Calculations on Sc diffusion via vacancies in hexagonal Ta2AlC (space group P6_3/mmc, hexagonal) (starting from Sc on Al's site and a vacancy of Al, whose lowest pair has Sc moved to Ta's site) with PBEsol on r2SCAN geometries (remark: the same calculation in r2SCAN missed its lab check; diffusion in real samples may be far faster) yield an activation energy of diffusion with equilibrium vacancies, referenced to bulk Al of 4.01 eV. With PBEsol on r2SCAN geometries, we obtain for Pd diffusion via vacancies in hexagonal tantalum(III) nitride (space group P-6m2, hexagonal) (on N's site, paired with a vacancy of N, rich limits set by the pure elements or spontaneous vacancies, ignoring other compounds) (remark: the same calculation in r2SCAN missed its lab check; diffusion in real samples may be far faster) an activation energy for diffusion including vacancy formation in the tantalum-rich limit of 5.11 eV and an activation energy for diffusion including vacancy formation in the nitrogen-rich limit of 7.78 eV.